First-principles data

When MgZn<sub>4</sub>S<sub>3</sub>Te<sub>2</sub> in Imm2, no. 44 (using the CdZn<sub>4</sub>S<sub>3</sub>Te<sub>2</sub> cell parameters) is calculated with r²SCAN (remark: without LO-TO splitting), the top optical phonon is 349 cm⁻¹.
When HfTaPdSi<sub>2</sub> in Cm, no. 8 is calculated with HSE, the volume is 15.7 Å³ per atom.
We ran DD-RSH-CAM on LaPbSbO<sub>6</sub> in P312, no. 149 (+2% biaxial strain parallel to (11-20)) and found that its computed band gap is 4.94 eV.
When CoRhSi<sub>4</sub> in P4/mmm, no. 123 is calculated with r²SCAN, the bulk modulus is 190 GPa.
When V<sub>2</sub>MoPd in P4/nmm, no. 129 (using the V<sub>2</sub>MoAu cell parameters) is calculated with HSE, the density of states within about 0.2 eV of the Fermi level is 0.476 states/eV per atom.
We ran r2SCAN+D3(BJ)-ATM on BiTaSe<sub>4</sub> in I4<sub>1</sub>/a, no. 88 (remark: without LO-TO splitting) and found that its top optical phonon is 261 cm⁻¹.
We ran BEEF-vdW on NiRhPt<sub>4</sub>Al<sub>6</sub> in I4/mmm, no. 139 and found that its energy of formation is -0.88 eV per atom.
When BaCu<sub>2</sub>P<sub>4</sub> in I4/mmm, no. 139 is calculated with GGA-PBEsol (remark: without LO-TO splitting), the top optical phonon is 479 cm⁻¹.